Computed values

monoclinic HfO2, O monovacancy next to a Ca-for-Hf substitution, charge -1, spin 1/2, on the O site with 3 Hf at a mean 2.08 Å, about C1 symmetry, nucleus: Hf with 6 O at 2.03 to 2.22 Å, with the most spin; PBEsol on HSE06 geometries (remark: hardly checked against measurements for such a metal; the orbital term is left out, and may be large; the isotropic part lacks core polarization); isotropic ¹⁷⁷Hf hyperfine coupling a: 212 MHz; axial ¹⁷⁷Hf hyperfine coupling b (A∥ = a + 2b): 14.9 MHz